Simulation summary

the surface step RhCl(CO)2* + AlCl3* → AlCl4* + Rh(CO)2* on the Al/Rh-terminated (110) face of RhAl was studied in harmonic transition-state theory on RPBE//rev-vdW-DF2 (remark: a lower path, on which other bonds change too, may exist; only an estimate, as no saddle converged), where its log10 k_fwd (s⁻¹ per site, unit coverages) at 200 °C equals 11.3, its log10 k_fwd (s⁻¹ per site, unit coverages) at 300 °C equals 11.7, its log10 k_fwd (s⁻¹ per site, unit coverages) at 400 °C equals 12.0 and its log₁₀(k_−1/s⁻¹), reverse step, per site with θ = 1 for each reacting adsorbate, T = 300 °C equals 7.6.
Within harmonic transition-state theory on r²SCAN+rVV10//rev-vdW-DF2, the reaction cyclo[C(CH2CH3)(SiI2)CHCHCHCH]* → cyclo[C(CH2CH3)(SiI)CHCHCHCH]* + I* on Ni/Si-terminated NiSi(111) (remark: the same calculation in rev-vdW-DF2 missed its lab check on barriers) is found to have a base-10 logarithm of the forward reaction rate constant in s⁻¹ at 200 °C of 12.0, a base-10 logarithm of the forward reaction rate constant in s⁻¹ at 300 °C of 12.3, a base-10 logarithm of the forward reaction rate constant in s⁻¹ at 400 °C of 12.6 and a log₁₀(k_−1/s⁻¹), reverse step, per site with θ = 1 for each reacting adsorbate, T = 300 °C of 6.6.
Within harmonic transition-state theory on optB88-vdW//rev-vdW-DF2, the reaction Mo(acac)* + O* → Mo(CH3C(O)CC(CH3)O)* + OH* on Mo(110) (acac: acetylacetonate) (remark: the same calculation in rev-vdW-DF2 missed its lab check on barriers; the barrier may be far too high, as the path may not begin at the reactant's lowest pose) is found to have a log10 k_fwd (s⁻¹ per site, unit coverages) at 200 °C of -5.2, a log10 k_fwd (s⁻¹ per site, unit coverages) at 300 °C of -2.0, a log10 k_fwd (s⁻¹ per site, unit coverages) at 400 °C of 0.2 and a log₁₀(k_−1/s⁻¹), reverse step, per site with θ = 1 for each reacting adsorbate, T = 300 °C of 4.0.
Within harmonic transition-state theory on r²SCAN+rVV10//rev-vdW-DF2, the reaction Ni(acac)2* → Ni(acac)* + acac* on Al/Ni-terminated NiAl(110) precovered with 2.4 CH3 per nm² (1.64 nm² cell, acac: acetylacetonate) (remark: the same calculation in rev-vdW-DF2 missed its lab check on clean surfaces' barriers; only an estimate, as no saddle converged; may be too fast, as any rise to the separated fragments isn't counted) is found to have a base-10 logarithm of the forward reaction rate constant in s⁻¹ at 200 °C of 4.3, a base-10 logarithm of the forward reaction rate constant in s⁻¹ at 300 °C of 5.7 and a base-10 logarithm of the forward reaction rate constant in s⁻¹ at 400 °C of 6.7.
the loss of one O atom from adsorbed OC(O)C(O)O to the Cu(111) surface, leaving OC(O)CO* and O* was studied in harmonic transition-state theory on RPBE//rev-vdW-DF2, where its base-10 logarithm of the forward reaction rate constant in s⁻¹ at 200 °C equals -0.9, its base-10 logarithm of the forward reaction rate constant in s⁻¹ at 300 °C equals 1.5, its base-10 logarithm of the forward reaction rate constant in s⁻¹ at 400 °C equals 3.1 and its log₁₀(k_−1/s⁻¹), reverse step, per site with θ = 1 for each reacting adsorbate, T = 300 °C equals 9.3.
Within harmonic transition-state theory on optB88-vdW//rev-vdW-DF2, H atom transfer from adsorbed N(CH3)3 to the Al-terminated RuAl(100) surface, leaving CH3N(CH2)CH3* (remark: the same calculation in rev-vdW-DF2 missed its lab check on barriers) is found to have a base-10 logarithm of the forward reaction rate constant in s⁻¹ at 200 °C of -1.3, a base-10 logarithm of the forward reaction rate constant in s⁻¹ at 300 °C of 1.1, a base-10 logarithm of the forward reaction rate constant in s⁻¹ at 400 °C of 2.8, a log₁₀(k_−1/s⁻¹), reverse step, per site with θ = 1 for each reacting adsorbate, T = 300 °C of -1.2 and a log₁₀ of the surface reaction probability per collision from the gas phase at 300 °C of -7.2.
cyclo[C(CH2CH3)CH2CH2CH2CH2]* + * → cyclo[C(CH2CH3)CH2CH2CH2CH]* + H* over Rh(211) was studied in harmonic transition-state theory on optB88-vdW//rev-vdW-DF2 (remark: the same calculation in rev-vdW-DF2 missed its lab check on barriers), where its base-10 logarithm of the forward reaction rate constant in s⁻¹ at 200 °C equals 12.8, its base-10 logarithm of the forward reaction rate constant in s⁻¹ at 300 °C equals 12.9, its base-10 logarithm of the forward reaction rate constant in s⁻¹ at 400 °C equals 12.9 and its log₁₀(k_−1/s⁻¹), reverse step, per site with θ = 1 for each reacting adsorbate, T = 300 °C equals 6.3.
Within harmonic transition-state theory on r²SCAN+rVV10//rev-vdW-DF2, the reaction ZrCp2* → Zr(cyclo[CCHCHCHCH])(Cp)* + H* on Si-terminated ZrSi2(021) (axes c < a < b) (remark: the same calculation in rev-vdW-DF2 missed its lab check on barriers) is found to have a base-10 logarithm of the forward reaction rate constant in s⁻¹ at 200 °C of 9.1, a base-10 logarithm of the forward reaction rate constant in s⁻¹ at 300 °C of 9.8, a base-10 logarithm of the forward reaction rate constant in s⁻¹ at 400 °C of 10.3 and a log₁₀(k_−1/s⁻¹), reverse step, per site with θ = 1 for each reacting adsorbate, T = 300 °C of -2.2.
Within harmonic transition-state theory on optB88-vdW//rev-vdW-DF2, the reaction AlH(CH3)2F* → Al(CH3)2F* + H* on Al/Ir-terminated IrAl(110) (remark: the same calculation in rev-vdW-DF2 missed its lab check on barriers; a bond is so stretched that an adsorbate may be little more than its pieces) is found to have a base-10 logarithm of the forward reaction rate constant in s⁻¹ at 200 °C of 12.1, a base-10 logarithm of the forward reaction rate constant in s⁻¹ at 300 °C of 12.3 and a base-10 logarithm of the forward reaction rate constant in s⁻¹ at 400 °C of 12.5.
the transformation of surface-bound MoO(NH2)Cl2 into surface-bound MoO(HCl)(NH)Cl on the Mo/N-terminated (001) facet of β-phase Mo2N was studied in harmonic transition-state theory on r²SCAN+rVV10//rev-vdW-DF2 (remark: the same calculation in rev-vdW-DF2 missed its lab check on barriers), where its base-10 logarithm of the forward reaction rate constant in s⁻¹ at 200 °C equals -15.6, its base-10 logarithm of the forward reaction rate constant in s⁻¹ at 300 °C equals -10.5, its base-10 logarithm of the forward reaction rate constant in s⁻¹ at 400 °C equals -6.8 and its log10(k_rev/s⁻¹) at 300 °C equals 10.2.
the loss of one H atom from adsorbed CCHCHCHCCHC to the Ru(10-11) surface, leaving CCHCCHCHCC* and H* was studied in harmonic transition-state theory on RPBE//rev-vdW-DF2, where its base-10 logarithm of the forward reaction rate constant in s⁻¹ at 200 °C equals 4.3, its base-10 logarithm of the forward reaction rate constant in s⁻¹ at 300 °C equals 5.9, its base-10 logarithm of the forward reaction rate constant in s⁻¹ at 400 °C equals 7.0 and its log₁₀(k_−1/s⁻¹), reverse step, per site with θ = 1 for each reacting adsorbate, T = 300 °C equals 5.9.
Within harmonic transition-state theory on rev-vdW-DF2, the reaction Mo((CH3)3CN)* → Mo(CH3C(CH2)(CH3)N)* + H* on Si-terminated Mo5Si3(110) (remark: this method missed its lab check on barriers) is found to have a base-10 logarithm of the forward reaction rate constant in s⁻¹ at 200 °C of -7.4, a base-10 logarithm of the forward reaction rate constant in s⁻¹ at 300 °C of -3.9, a base-10 logarithm of the forward reaction rate constant in s⁻¹ at 400 °C of -1.5 and a log₁₀(k_−1/s⁻¹), reverse step, per site with θ = 1 for each reacting adsorbate, T = 300 °C of -4.6.
the reaction CH2CHCHC* → CHCHCHC* + H* on Si-terminated hexagonal MoSi2(10-11) was studied in harmonic transition-state theory on RPBE//rev-vdW-DF2 (remark: the barrier may be too low, as DFT didn't follow the whole path), where its base-10 logarithm of the forward reaction rate constant in s⁻¹ at 200 °C equals 4.3, its base-10 logarithm of the forward reaction rate constant in s⁻¹ at 300 °C equals 5.8, its base-10 logarithm of the forward reaction rate constant in s⁻¹ at 400 °C equals 6.9 and its log₁₀(k_−1/s⁻¹), reverse step, per site with θ = 1 for each reacting adsorbate, T = 300 °C equals 6.1.
the dissociation step *CHCHCHCHC → *CHCHCHC + *CH on the (111) facet of Ir was studied in harmonic transition-state theory on RPBE//rev-vdW-DF2, where its base-10 logarithm of the forward reaction rate constant in s⁻¹ at 200 °C equals 2.8, its base-10 logarithm of the forward reaction rate constant in s⁻¹ at 300 °C equals 4.7, its base-10 logarithm of the forward reaction rate constant in s⁻¹ at 400 °C equals 6.0 and its log₁₀(k_−1/s⁻¹), reverse step, per site with θ = 1 for each reacting adsorbate, T = 300 °C equals 3.3.
Within harmonic transition-state theory on optB88-vdW//rev-vdW-DF2, dissociation of adsorbed AlH(CH3)Br into adsorbed Al(CH3)Br and an adsorbed H atom on Al-terminated γ-TiAl(110) (remark: the same calculation in rev-vdW-DF2 missed its lab check on barriers) is found to have a base-10 logarithm of the forward reaction rate constant in s⁻¹ at 200 °C of 13.0, a base-10 logarithm of the forward reaction rate constant in s⁻¹ at 300 °C of 13.1, a base-10 logarithm of the forward reaction rate constant in s⁻¹ at 400 °C of 13.1, a log₁₀(k_−1/s⁻¹), reverse step, per site with θ = 1 for each reacting adsorbate, T = 300 °C of 8.9 and a log₁₀ of the surface reaction probability per collision from the gas phase at 300 °C of 0.0.
Within harmonic transition-state theory on RPBE//rev-vdW-DF2, the reaction Ti(N(CH3)2)2Cl* + AlH3Cl* → TiH(N(CH3)2)2Cl* + AlH2Cl* on Al-terminated Al3Ti(110) is found to have a log10 k_fwd (s⁻¹ per site, unit coverages) at 200 °C of 7.3, a log10 k_fwd (s⁻¹ per site, unit coverages) at 300 °C of 8.3, a log10 k_fwd (s⁻¹ per site, unit coverages) at 400 °C of 8.9 and a log₁₀(k_−1/s⁻¹), reverse step, per site with θ = 1 for each reacting adsorbate, T = 300 °C of 6.9.
Within harmonic transition-state theory on r²SCAN+rVV10//rev-vdW-DF2, the reaction Al(C2H5)F2* → Al(C2H5)F* + F* on Al-terminated Al3Ta(110) (remark: the same calculation in rev-vdW-DF2 missed its lab check on barriers) is found to have a base-10 logarithm of the forward reaction rate constant in s⁻¹ at 200 °C of 4.9, a base-10 logarithm of the forward reaction rate constant in s⁻¹ at 300 °C of 6.5, a base-10 logarithm of the forward reaction rate constant in s⁻¹ at 400 °C of 7.6 and a log₁₀ of the surface reaction probability per collision from the gas phase at 300 °C of 0.0.
Within harmonic transition-state theory on optB88-vdW//rev-vdW-DF2, the reaction CH3C(C)NCHC* → CH2C(C)NCHC* + H* on Ni(111) (remark: the same calculation in rev-vdW-DF2 missed its lab check on barriers) is found to have a base-10 logarithm of the forward reaction rate constant in s⁻¹ at 200 °C of -1.0, a base-10 logarithm of the forward reaction rate constant in s⁻¹ at 300 °C of 1.3, a base-10 logarithm of the forward reaction rate constant in s⁻¹ at 400 °C of 2.9 and a log₁₀(k_−1/s⁻¹), reverse step, per site with θ = 1 for each reacting adsorbate, T = 300 °C of 7.5.
the SiBr(a) → Br(a) + Si(a) dissociation step on the W(110) facet was studied in harmonic transition-state theory on r²SCAN+rVV10//rev-vdW-DF2 (remark: the same calculation in rev-vdW-DF2 missed its lab check on barriers; the saddle is mainly another motion than the bond's breaking), where its base-10 logarithm of the forward reaction rate constant in s⁻¹ at 200 °C equals 8.9, its base-10 logarithm of the forward reaction rate constant in s⁻¹ at 300 °C equals 9.5, its base-10 logarithm of the forward reaction rate constant in s⁻¹ at 400 °C equals 9.9 and its log₁₀(k_−1/s⁻¹), reverse step, per site with θ = 1 for each reacting adsorbate, T = 300 °C equals 1.3.
Within harmonic transition-state theory on optB88-vdW//rev-vdW-DF2, the reaction SiI2N(C(CH3)(NCH(CH3)2))(CH(CH3)2)* → iPr-amd* + SiI2* on Co/Si-terminated CoSi(100) (iPr-amd: N,N'-diisopropylacetamidinate) (remark: the same calculation in rev-vdW-DF2 missed its lab check on barriers; the barrier may be too low, as DFT didn't follow the whole path) is found to have a base-10 logarithm of the forward reaction rate constant in s⁻¹ at 200 °C of 9.8, a base-10 logarithm of the forward reaction rate constant in s⁻¹ at 300 °C of 10.4, a base-10 logarithm of the forward reaction rate constant in s⁻¹ at 400 °C of 10.8 and a log₁₀(k_−1/s⁻¹), reverse step, per site with θ = 1 for each reacting adsorbate, T = 300 °C of 0.2.
Within harmonic transition-state theory on optB88-vdW//rev-vdW-DF2, the reaction Al(C2H5)3Cl* → Al(C2H5)3* + Cl* on Al-terminated θ-CuAl2(001) (remark: the same calculation in rev-vdW-DF2 missed its lab check on barriers; the saddle is mainly another motion than the bond's breaking) is found to have a base-10 logarithm of the forward reaction rate constant in s⁻¹ at 200 °C of 7.6, a base-10 logarithm of the forward reaction rate constant in s⁻¹ at 300 °C of 8.4, a base-10 logarithm of the forward reaction rate constant in s⁻¹ at 400 °C of 9.0 and a log₁₀(k_−1/s⁻¹), reverse step, per site with θ = 1 for each reacting adsorbate, T = 300 °C of 8.0.
Within harmonic transition-state theory on RPBE//rev-vdW-DF2, the reaction NbH2(Cp)* → NbH2* + (Cp)* on Si-terminated NbSi2(10-12) (remark: the surface itself rearranges; the path may rise further; only an estimate, as no saddle converged; further bonds break past the saddle) is found to have a base-10 logarithm of the forward reaction rate constant in s⁻¹ at 200 °C of -22.6, a base-10 logarithm of the forward reaction rate constant in s⁻¹ at 300 °C of -16.5, a base-10 logarithm of the forward reaction rate constant in s⁻¹ at 400 °C of -12.2 and a log₁₀(k_−1/s⁻¹), reverse step, per site with θ = 1 for each reacting adsorbate, T = 300 °C of 0.2.
Within harmonic transition-state theory on optB88-vdW//rev-vdW-DF2, HCl* → Cl* + H* on Si-terminated CoSi2(111) (remark: the same calculation in rev-vdW-DF2 missed its lab check on barriers) is found to have a base-10 logarithm of the forward reaction rate constant in s⁻¹ at 200 °C of 10.1, a base-10 logarithm of the forward reaction rate constant in s⁻¹ at 300 °C of 10.5, a base-10 logarithm of the forward reaction rate constant in s⁻¹ at 400 °C of 10.7, a log₁₀(k_−1/s⁻¹), reverse step, per site with θ = 1 for each reacting adsorbate, T = 300 °C of 3.2 and a log₁₀ of the surface reaction probability per collision from the gas phase at 300 °C of -1.5.
Within harmonic transition-state theory on optB88-vdW//rev-vdW-DF2, the elementary step CH2NH2* → CH2* + NH2* on Si-terminated RhSi(011) in the MnP structure (b < a < c setting) (remark: the same calculation in rev-vdW-DF2 missed its lab check on barriers) is found to have a base-10 logarithm of the forward reaction rate constant in s⁻¹ at 200 °C of 5.2, a base-10 logarithm of the forward reaction rate constant in s⁻¹ at 300 °C of 6.6, a base-10 logarithm of the forward reaction rate constant in s⁻¹ at 400 °C of 7.6 and a log₁₀(k_−1/s⁻¹), reverse step, per site with θ = 1 for each reacting adsorbate, T = 300 °C of 0.7.
Cl atom transfer from adsorbed SiHCl to the Si-terminated TaSi2(10-12) surface, leaving SiH* was studied in harmonic transition-state theory on RPBE//rev-vdW-DF2, where its base-10 logarithm of the forward reaction rate constant in s⁻¹ at 200 °C equals 5.0, its base-10 logarithm of the forward reaction rate constant in s⁻¹ at 300 °C equals 6.4, its base-10 logarithm of the forward reaction rate constant in s⁻¹ at 400 °C equals 7.4 and its log₁₀(k_−1/s⁻¹), reverse step, per site with θ = 1 for each reacting adsorbate, T = 300 °C equals 4.3.
H atom transfer from adsorbed SiH2CH3 to the Si-terminated (112) surface of tetragonal WSi2, leaving SiHCH3* was studied in harmonic transition-state theory on optB88-vdW//rev-vdW-DF2 (remark: the same calculation in rev-vdW-DF2 missed its lab check on barriers; the saddle has no imaginary mode on a rigid slab), where its base-10 logarithm of the forward reaction rate constant in s⁻¹ at 200 °C equals 8.1, its base-10 logarithm of the forward reaction rate constant in s⁻¹ at 300 °C equals 8.7, its base-10 logarithm of the forward reaction rate constant in s⁻¹ at 400 °C equals 9.1 and its log₁₀(k_−1/s⁻¹), reverse step, per site with θ = 1 for each reacting adsorbate, T = 300 °C equals 6.6.
Within harmonic transition-state theory on RPBE//rev-vdW-DF2, CH2CCHC* → CH2C* + CHC* over the Si-terminated (011) facet of PtSi (b < a < c) is found to have a base-10 logarithm of the forward reaction rate constant in s⁻¹ at 200 °C of -2.5, a base-10 logarithm of the forward reaction rate constant in s⁻¹ at 300 °C of 0.6 and a base-10 logarithm of the forward reaction rate constant in s⁻¹ at 400 °C of 2.7.